First-principles data

PBEsol gives SrCr$_2$C$_2$ in I4/mmm, tetragonal a transverse elastic wave velocity in the polycrystal of 3.016 km/s and a Θ$_D$ (elastic) of 417.7 K.
PBEsol predicts that Ca$_4$NSbTe in Cmcm, orthorhombic has a transverse elastic wave velocity in the polycrystal of 2.848 km/s and a Θ$_D$ (elastic) of 320.2 K.
HSE06 gives WRuIrCu in Pmmm, orthorhombic a transverse elastic wave velocity in the polycrystal of 2.685 km/s and a Θ$_D$ (elastic) of 374.4 K.
HSE06 gives VMo3 in Immm a transverse elastic wave velocity in the polycrystal of 3.520 km/s and a Θ$_D$ (elastic) of 477.7 K.
MACE-MPA-0 (machine-learned potential) gives CdHg2ZnS3Se in Pm a transverse elastic wave velocity in the polycrystal of 1.653 km/s and a Θ$_D$ (elastic) of 187.0 K.
PBEsol gives CaYAuTe$_3$ in Cmcm, orthorhombic a transverse elastic wave velocity in the polycrystal of 1.461 km/s and a Θ$_D$ (elastic) of 161.2 K.
HSE06 gives NbRuIrCo in Pmmm a transverse elastic wave velocity in the polycrystal of 3.610 km/s and a Θ$_D$ (elastic) of 500.9 K.
vdW-DF2 gives Mg$_2$SnSiO$_6$ in R3, rhombohedral a transverse elastic wave velocity in the polycrystal of 4.286 km/s and a Θ$_D$ (elastic) of 645.1 K.
PET-OMAD-S (machine-learned potential) predicts that Mg$_2$CdZnSe$_3$S in Cm, monoclinic has a transverse elastic wave velocity in the polycrystal of 2.000 km/s and a Θ$_D$ (elastic) of 230.0 K.
PBEsol gives MgZn$_2$Se$_3$ in Cmc2$_1$, orthorhombic a transverse elastic wave velocity in the polycrystal of 2.180 km/s and a Θ$_D$ (elastic) of 253.8 K.
HSE06 gives YScSn$_2$ in Amm2, orthorhombic a transverse elastic wave velocity in the polycrystal of 2.389 km/s and a Θ$_D$ (elastic) of 269.5 K.
PBEsol gives MgPb2SnSe3S in Pm a transverse elastic wave velocity in the polycrystal of 2.002 km/s and a Θ$_D$ (elastic) of 226.0 K.
PBEsol predicts that SrCd3In6O12Te in R3m has a transverse elastic wave velocity in the polycrystal of 1.621 km/s and a Θ$_D$ (elastic) of 199.4 K.
HISS gives NaFe$_2$IO$_6$ in R3, rhombohedral a transverse elastic wave velocity in the polycrystal of 2.361 km/s and a Θ$_D$ (elastic) of 344.9 K.
PBEsol gives Ta$_2$Ti$_3$CN$_4$ in P$\bar{6}$m2, hexagonal a transverse elastic wave velocity in the polycrystal of 4.362 km/s and a Θ$_D$ (elastic) of 665.9 K.
PBEsol predicts that Hg$_2$MgZn$_3$S$_6$ in Cm, monoclinic has a transverse elastic wave velocity in the polycrystal of 2.073 km/s, a Θ$_D$ (elastic) of 248.7 K and a reciprocal of the direction-averaged inverse hole effective mass of 0.338 mₑ.